Simulation summary

G₀W₀@r2SCAN gives calcium bismuthide in P3̄m1 (start: r²SCAN) a least direct gap by G0W0 from r2SCAN of 1.38 eV and an excess of the least direct gap over the band gap by G0W0 from r2SCAN of 0.00 eV.